Calculated properties

DFT-PBEsol run on isolated Mg adatom at the A step of stepped Re(0001) (square microfacet) (remark: the same calculation in r2SCAN+rVV10 missed its lab check on metal adatoms) finished: E_ads at the step foot (vs. free atom, negative = bound) = -2.898 eV
hybrid DFT (HSE06) run on ordered Mg₀.₇₅Cd₀.₂₅Te [P4̄3m, cubic], cadmium-site silicon, chemically ordered alloy (remark: spin-orbit coupling matters here, and is left out; a charge may not be stable; the host's gap may be too narrow) finished: acceptor ionization energy (0/-1) = 2.74 eV, acceptor level (0/-1) below E_c = 0.02 eV
r2SCAN molecular dynamics run on chlorinated rutile TiO2(110), with 2.6 terminal Cl and 2.6 bridging Cl per nm², recoil ejection of Cl from the surface, 1.15 nm² slab at 0 K, outermost Cl with 1 bond to substrate Ti, launched at 4.646 eV along the outward normal, single run finished: maximum restoring force on the Cl atom = 2.60 eV/Å, outward normal displacement of Cl at peak force = 0.59 Å, polar angle of the outgoing velocity as the Cl comes free = 1 °, surface-parallel component of the Cl kinetic energy at escape = 0.00 eV, instantaneous kinetic energy of the substrate atoms as the Cl breaks clear = 0.14 eV, largest slab-atom displacement at the moment the ejected Cl comes clear = 0.32 Å
transition-state theory on HSE06-D3(BJ)//r2SCAN+rVV10 with a CCSD(T) cluster correction run on β-Si₃N₄(0001) with 6.0 × 10¹⁴ NH₂/cm² and 6.0 × 10¹⁴ NH/cm², etch step (*N)2(*NH)SiH + HF(g) + H2O(g) → (*N)2SiHF···*NH2 + H2O(g) (HF adding across the Si-N back bond (to *NH), with H2O as the proton's relay), simulation box with 1.50 nm² in-plane area (remark: r2SCAN+rVV10 missed its lab check on barriers) finished: decadic logarithm of the barrier-crossing rate constant in s⁻¹ from the adsorbed state at 25 °C = -9.5, decadic logarithm of the barrier-crossing rate constant in s⁻¹ from the adsorbed state at 250 °C = -0.2, decadic logarithm of the barrier-crossing rate constant in s⁻¹ from the adsorbed state at 600 °C = 4.8